crystal & space group & theory & result & lab value \\
\hline
SrCl (strontium monochloride) & No. 225 & PBE & ρ_calc 3.49 g cm⁻³; decomposition energy ΔEd (compound minus competing phases) 338 meV per atom; E_coh 3.09 eV/atom; electronic density of states at the Fermi level N(EF) 0.70 per eV per atom & - \\
Sr3Zn2O4I2 & I4/mmm & r²SCAN+rVV10 & ρ_calc 5.45 g cm⁻³; decomposition energy ΔEd (compound minus competing phases) 65 meV per atom; E_coh 4.35 eV/atom & - \\
MnCoO3 & No. 148 & r²SCAN+U & ρ_calc 5.55 g cm⁻³; decomposition energy ΔEd (compound minus competing phases) -26 meV per atom & - \\
Ni3Ti5 & No. 193 & r2SCAN & ρ_calc 6.00 g cm⁻³; decomposition energy ΔEd (compound minus competing phases) 31 meV per atom; E_coh 4.95 eV/atom; electronic density of states at the Fermi level N(EF) 1.05 per eV per atom & - \\
IrK4O4 & No. 12 & r2SCAN & ρ_calc 4.02 g cm⁻³; decomposition energy ΔEd (compound minus competing phases) -93 meV per atom; E_coh 3.83 eV/atom & - \\
CoO3H3 & No. 1 & r²SCAN+U+rVV10 & ρ_calc 3.66 g cm⁻³; decomposition energy ΔEd (compound minus competing phases) 19 meV per atom & CoO3H3 (phase not stated): density 4.46 g/cm³ \\
V3Ta2Si & No. 194 & r2SCAN & ρ_calc 10.32 g cm⁻³; decomposition energy ΔEd (compound minus competing phases) 7 meV per atom; E_coh 6.14 eV/atom; electronic density of states at the Fermi level N(EF) 0.90 per eV per atom & - \\
ZnFeLiP2 & No. 115 & r2SCAN & ρ_calc 3.81 g cm⁻³; E_coh 3.24 eV/atom & - \\
OsFeO4 & No. 13 & r²SCAN+U & ρ_calc 7.18 g cm⁻³ & - \\
LuAgLi2Cl6 & No. 5 & r2SCAN & ρ_calc 3.70 g cm⁻³; E_coh 3.79 eV/atom & - \\
Y2RbSbO5 & No. 69 & r2SCAN & ρ_calc 4.99 g cm⁻³; decomposition energy ΔEd (compound minus competing phases) 236 meV per atom; E_coh 5.52 eV/atom & - \\
ZrAsH & No. 194 & PBE & ρ_calc 6.58 g cm⁻³; decomposition energy ΔEd (compound minus competing phases) -44 meV per atom; E_coh 4.63 eV/atom; electronic density of states at the Fermi level N(EF) 0.01 per eV per atom & - \\
RbHgAs & P63/mmc & r2SCAN & ρ_calc 6.18 g cm⁻³; decomposition energy ΔEd (compound minus competing phases) -32 meV per atom; E_coh 1.81 eV/atom; electronic density of states at the Fermi level N(EF) 0.04 per eV per atom & - \\
WCuBa2O6 & No. 139 & r2SCAN & ρ_calc 7.61 g cm⁻³; decomposition energy ΔEd (compound minus competing phases) 10 meV per atom; E_coh 5.80 eV/atom & - \\
Cu3CdTi4O12 & Im-3 & PBE & ρ_calc 5.51 g cm⁻³; decomposition energy ΔEd (compound minus competing phases) 73 meV per atom; E_coh 5.54 eV/atom & - \\
Fe4Ba4O9 & No. 10 & r²SCAN+U & ρ_calc 5.75 g cm⁻³ & - \\
MnZr & No. 123 & r2SCAN & ρ_calc 6.44 g cm⁻³; decomposition energy ΔEd (compound minus competing phases) 126 meV per atom; E_coh 4.46 eV/atom; electronic density of states at the Fermi level N(EF) 1.41 per eV per atom & - \\
Mn7Li17SeO25 & No. 8 & r²SCAN+U & ρ_calc 3.94 g cm⁻³; decomposition energy ΔEd (compound minus competing phases) 35 meV per atom & - \\
SiNH & No. 29 & r2SCAN & ρ_calc 2.01 g cm⁻³; decomposition energy ΔEd (compound minus competing phases) 7 meV per atom; E_coh 4.67 eV/atom & - \\
ZrHf2 & No. 191 & r2SCAN & ρ_calc 11.00 g cm⁻³; E_coh 6.07 eV/atom; electronic density of states at the Fermi level N(EF) 0.84 per eV per atom & - \\
GaZnLiF6 & No. 163 & r²SCAN+U & ρ_calc 4.53 g cm⁻³ & - \\
Sb2TeSe2 & No. 6 & r²SCAN+rVV10 & ρ_calc 5.81 g cm⁻³; decomposition energy ΔEd (compound minus competing phases) 19 meV per atom; E_coh 2.92 eV/atom & - \\
Eu5O5Br3 & P3m1 & PBE & ρ_calc 6.37 g cm⁻³; decomposition energy ΔEd (compound minus competing phases) 62 meV per atom; E_coh 4.92 eV/atom; electronic density of states at the Fermi level N(EF) 2.52 per eV per atom & - \\
Cs3N3Te & No. 8 & r2SCAN & ρ_calc 3.41 g cm⁻³; E_coh 3.28 eV/atom & - \\
AlDy2Ge2 & No. 127 & r2SCAN & ρ_calc 7.94 g cm⁻³; decomposition energy ΔEd (compound minus competing phases) 18 meV per atom; electronic density of states at the Fermi level N(EF) 0.33 per eV per atom & - \\
Be2NaKF6 & No. 4 & r2SCAN & ρ_calc 2.27 g cm⁻³; E_coh 4.82 eV/atom & - \\
GdEuO2Br & No. 12 & PBE & ρ_calc 6.72 g cm⁻³; decomposition energy ΔEd (compound minus competing phases) -26 meV per atom; E_coh 5.59 eV/atom; electronic density of states at the Fermi level N(EF) 0.12 per eV per atom & - \\
InFeO3 & No. 160 & r²SCAN+U & ρ_calc 6.14 g cm⁻³ & - \\
Ni2K3Br4Cl3 & No. 71 & r²SCAN+rVV10 & ρ_calc 3.55 g cm⁻³; decomposition energy ΔEd (compound minus competing phases) 33 meV per atom; E_coh 3.34 eV/atom & - \\
BP4S3I3 & No. 11 & r²SCAN+D4 & ρ_calc 3.19 g cm⁻³; decomposition energy ΔEd (compound minus competing phases) 58 meV per atom & - \\
GaRh4Co2Ge & No. 166 & r2SCAN & ρ_calc 10.62 g cm⁻³; decomposition energy ΔEd (compound minus competing phases) 9 meV per atom; E_coh 5.11 eV/atom; electronic density of states at the Fermi level N(EF) 0.25 per eV per atom & - \\
Cr3FeP4 & P21 & r2SCAN & ρ_calc 5.34 g cm⁻³; decomposition energy ΔEd (compound minus competing phases) 54 meV per atom; E_coh 4.07 eV/atom; electronic density of states at the Fermi level N(EF) 0.16 per eV per atom & - \\